RPBE//rev-vdW-DF2 gives the reaction Ru(C6H6)(tmm)(g) + 8 N2O(g) → Ru(s) + C6H6(g) + 4 CO2(g) + 3 H2(g) + 8 N2(g) (tmm: trimethylenemethane) (remark: this method missed its lab check, putting depositions too far uphill) an E_elec(products) − E_elec(reactants) of -20.36 eV, a Gibbs free energy of reaction at 200 °C and 1 bar partial pressure of each gas of -25.86 eV, a Gibbs free energy of reaction at 300 °C and 1 bar partial pressure of each gas of -26.83 eV and a Gibbs free energy of reaction at 400 °C and 1 bar partial pressure of each gas of -27.81 eV. hybrid DFT (HSE06) gives a zinc–nitrogen defect pair (Zn_Si–N_Si) in silicon (charge 0, spin 1/2, about Cs symmetry, nucleus: Si with 4 Si at 2.36 to 2.38 Å, 2.36 Å from the atom with the most spin, mean of 2 alike) (remark: the isotropic part lacks core polarization) a ²⁹Si a_iso of -12.9 MHz and an anisotropic HF interaction constant b for ²⁹Si (defined by A∥ = a + 2b) of -6.11 MHz. transition-state theory on r2SCAN+rVV10 gives MoCl5 adsorbed on a full inhibitor layer of thiophene (bound by thiophene → C4H3S* + ½ H2; 3.9 per nm²) on clean TiN (100) facet (at a gas pressure of 10 Pa, in a 1.78 nm² simulation cell) (remark: not checked against measurements; with estimated vibrations) a log₁₀ of the equilibrium fractional surface coverage of the undissociated molecule at 400 °C, reactions excluded of 0.0. r2SCAN+rVV10 gives Ga-substituted Al0.75Sc0.25N in the rocksalt structure (Ga cation-site fraction 33.3%) (σ = 0, single SQS configuration, Al20Ga16Sc12N48) an effective number of nearest neighbors of N of 5.8 and an average bond length of N of 2.103 Å. r2SCAN-D4//ωB97X-D3(BJ) gives gaseous PdMe2 (name: dimethylpalladium) (remark: not checked against measurements) an ionisation energy (vertical) of 8.22 eV, an adiabatic ionization energy of 8.13 eV, an EA_ad of 0.53 eV and a vertical photodetachment energy of the anion of 2.41 eV. r2SCAN+rVV10 predicts that ZnEt2 adsorbed on β-Si3N4(0001) with 6.0 F and 6.0 NH per nm² (associative (non-dissociative) adsorption at 0.67 nm⁻²) has a surface distortion energy of 0.01 eV, a ΔE_def of the adsorbate of 0.00 eV, an adsorbate-surface interaction energy E_int at the adsorbed geometry of -0.59 eV and a non-local van der Waals contribution to the adsorption energy of -0.38 eV. PBEsol + Boltzmann transport with electron-phonon scattering gives La2CCl [R-3m, rhombohedral] (remark: the same calculation in r2SCAN missed its lab check) an electron-phonon resistivity at 295 K along [100] of 25.7 μΩ·cm, an electron-phonon resistivity at 295 K along [001] of 111 μΩ·cm, a phonon-limited ρ (295 K, from direction-averaged σ) of 34.5 μΩ·cm and an electron mean free path λ at 295 K, from the ρλ product and the phonon-limited resistivity of 5.89 nm. DFT (r2SCAN) gives P21/c ZrO2 with 9.38% of the cations replaced by Ni, charge-balanced by O vacancies at 4.69% site concentration (σ = 0, single SQS configuration, Zr29Ni3O61) (remark: not checked against measurements) a ΔE relative to the polar Pca2_1 phase of -32.5 meV per formula unit. DFT (r2SCAN) predicts that an O atom (bonded to 2 In, 1 Ga and 1 Zn; 3.68 Å from the defect) at an O vacancy holding one H (charge -1; as H on metal; the missing O was bonded to 3 In and 1 Ga; nearest metals In at 1.6 Å, In at 1.7 Å, In at 2.5 Å, In at 3.3 Å and In at 3.4 Å) in amorphous In-Ga-Zn-O (In:Ga:Zn = 4:1:1) (remark: such values missed their lab check; a learned potential made the glass; it may ionize in a larger cell; metals trap two of the electrons, and in HSE06 such forms are almost never as stable as charge +1) has a NQCC C_Q for ¹⁷O of 4.55 MHz and an electric-field-gradient (EFG) asymmetry η of 0.78. r2SCAN+rVV10 predicts that a top Ti atom (originally bonded to 4 O and 2 F) carrying 1 hfac (the surface has 1 F fewer) on fluorinated anatase TiO2(101), with 10.3 F per nm² (1.16 nm² cell) has a Bader charge on Ti of 2.39 e, a total Bader charge of the ligands of -0.51 e, a Δz(Ti), outward positive of 0.19 Å, a smallest bond length linking the titanium atom to the surface of 1.88 Å and a residual coordination number of the Ti atom to the surface of 5. DFT (r2SCAN) predicts that molybdenum-on-aluminum-site plus aluminum monovacancy pair in Al8Mo3 [C2/m, monoclinic] (lattice parameter β = 101 deg) (remark: not checked against measurements; a lower path may exist; uses lower magnetic states in which it wasn't relaxed) has a migration volume along b of 1.1 Å³, a Vineyard attempt frequency along b of 18 THz and a modulus of the imaginary phonon frequency at the saddle-point configuration, jump along [010] of 2.7 THz. r2SCAN-D4//PBE0-D3(BJ) gives the gas-phase reaction SiF3I → SiF3 + I a ΔHr(T = 298 K) of 316.5 kJ mol⁻¹. PBEsol + Boltzmann transport with a constant mean free path gives SrPtSi [P2_13, cubic] (after r2SCAN structural relaxation) (remark: not checked against measurements) a transverse ordinary magnetoresistance Δρ/ρ0 (three-axis mean, B × mean free path = 100 T·nm) of 0.99 %, a transverse ordinary magnetoresistance Δρ/ρ0 (three-axis mean, B × mean free path = 1000 T·nm) of 44 %, a longitudinal Lorentz-force magnetoresistance Δρ/ρ0 (three-axis mean, B × mean free path = 100 T nm) of 0.48 % and a longitudinal Lorentz-force magnetoresistance Δρ/ρ0 (three-axis mean, B × mean free path = 1000 T nm) of 10 %. ωB97X-D3(BJ) predicts that gaseous PO2H⁺ (doublet, cation of: hydridodioxophosphorus) has a highest Hirshfeld spin population among the oxygen atoms of 0.88 and a H Hirshfeld spin population of 0.02. DFT (r2SCAN) predicts that the 11 non-hydroxyl O atoms (those within 4 Å of the defect) at interstitial H (charge +1; as a hydroxyl; nearest metals Zn at 2.3 Å, Zn at 2.4 Å, Zn at 2.4 Å, In at 2.5 Å and Ga at 3.0 Å) in amorphous In-Ga-Zn-O (In:Ga:Zn = 4:2:3) (remark: not checked against measurements; a learned potential made the glass; without the cell's charged background, about 0.2 eV higher per unit of positive charge) has a mean initial-state O 1s core-level shift (CLS) in binding energy vs. the same atoms without the defect of 0.12 eV. HSE06 on r2SCAN geometries gives a Ga atom (bonded to 4 O at 1.84 to 1.91 Å) in In-Ga-O in the amorphous phase (In:Ga at. ratio 2:1) (no defects, quench #1) (remark: such values missed their lab check; a learned potential made the glass) a ⁷¹Ga quadrupolar coupling constant C_Q of 19.0 MHz. a collision-limit estimate on r2SCAN-D4//PBE0-D3(BJ) predicts that the gas-phase reaction Nb(NtBu)(NMe2)3 → Nb(NtBu)(NMe2)2 + NMe2 (remark: not checked against measurements) has a log10 of the upper limit to the high-pressure-limit rate constant (s⁻¹) at 200 °C of -15.3, a log10 of the upper limit to the high-pressure-limit rate constant (s⁻¹) at 300 °C of -9.0 and a log10 of the upper limit to the high-pressure-limit rate constant (s⁻¹) at 400 °C of -4.6. DFT (PBEsol) gives S at the Σ19 (116)[1-10] symmetric tilt grain boundary in bcc Mo (one impurity atom per 0.61 nm²) (remark: only its sign in r2SCAN was checked against measurements) a Rice-Wang change in cleavage work per impurity atom (negative when embrittling), impurity left in place on cleavage of -1.03 eV. detailed balance with unit sticking on optB88-vdW//rev-vdW-DF2 gives surface-bound SiClF3 on silicon-terminated NbSi2(10-12) (remark: the same calculation in rev-vdW-DF2 missed its lab check on binding energies) a log10 k_des (s⁻¹) at 200 °C of 12.4, a log10 k_des (s⁻¹) at 300 °C of 12.8 and a log10 k_des (s⁻¹) at 400 °C of 13.1. a mean-field microkinetic model on rev-vdW-DF2 (worse than guessing on published processes) gives thermally activated atomic layer deposition of IrSi on the Si termination of IrSi(011) (unit cell with b < a < c) by alternating exposure to [Ir(Me-amd)(CO)2] and then SiH4 (doses: 10 Pa for 2 s then 100 Pa for 10 s, with 5 s purges, Me-amd: N,N'-dimethylacetamidinate) (remark: this model missed its lab check; growth from the precursor alone may be false; the precursor already loosens a ligand as it lands; the model has no sink for the precursor's carbon, so any that stays limits growth; no growth of IrSi, with solid SiC favoured; that may be false, as this functional puts deposition too far uphill) a net Ir growth per cycle at 200 °C of 0.086 atoms/nm² and a net Si growth per cycle at 200 °C of 0.14 atoms/nm². transition-state theory on r2SCAN+rVV10 gives the reaction O-H* + RuO4 → O* and (RuO4·H)* on disordered RuO2 on Ru(0001) with an OH density of 3.8 nm⁻² (ruthenium native-oxide model) (at a gas pressure of 10 Pa, in a 1.57 nm² simulation cell) (remark: this method missed its lab check on sticking probabilities; a structure isn't fully relaxed; includes a rearrangement of the surface; its electronic state is in doubt; one patch of a glass that a learned potential made; other bonds change too; the product can fall back, so it assumes a further step that takes 1 s; with estimated vibrations) a log10(r_net / s⁻¹) per site at 150 °C, competing reactions neglected of -10.7, a log10(r_net / s⁻¹) per site at 250 °C, competing reactions neglected of -8.7, a log10(r_net / s⁻¹) per site at 350 °C, competing reactions neglected of -7.5 and a log10(r_net / s⁻¹) per site at 450 °C, competing reactions neglected of -6.5. ωB97X-D3(BJ) predicts that the gas-phase reaction H2O + Si(OCH3)(OSiH3)3 → Si(OH)(OSiH3)3 + CH3OH (second reactant: a molecular model of a methoxy group; surface modeled: silica) has a singlet TS entropy relative to isolated reactants (T = 298 K, p = 1 bar) of -185.6 J/(mol K) and a ΔZPE‡ (singlet, relative to separated reactants) of 10.6 kJ mol⁻¹. r2SCAN + a Boltzmann size-effect model gives RhZn [Pm-3m, cubic] (monocrystalline, zero surface specularity, mean over crystallographic orientations) (remark: not checked against measurements; its bulk resistivity comes from a calculation that missed its lab check) a ρ_film (5 nm, 295 K) of 11.1 μΩ·cm, a ρ_film (10 nm, 295 K) of 7.97 μΩ·cm, a ρ_film (20 nm, 295 K) of 6.23 μΩ·cm and a ρ_film (50 nm, 295 K) of 5.12 μΩ·cm. r2SCAN+rVV10 predicts that one NH3 molecule in OSG (SiCOH) with a Si-CH2-Si to Si-O-Si ratio of 1:3 (Si32C16O48H32 cell) (TS at the bottleneck of a single cell, center 0.84 Å from the nearest atom of the guest-free glass, closest contact d(H···H) = 1.97 Å) (remark: the glass is a bond-switching model; what the saddle joins is unconfirmed; a lower path may be missing; the top is approximate, as no saddle converged) has a highest harmonic frequency of the guest (host atoms fixed) of 3570 cm-1, a 2nd highest harmonic vibrational wavenumber of the guest in the rigid glass of 3570 cm-1, a 3rd highest harmonic frequency of the guest (host atoms fixed) of 3450 cm-1, a 4th highest harmonic frequency of the guest (host atoms fixed) of 1660 cm-1, a 5th highest harmonic frequency of the guest (host atoms fixed) of 1650 cm-1 and a 6th highest harmonic frequency of the guest (host atoms fixed) of 1120 cm-1.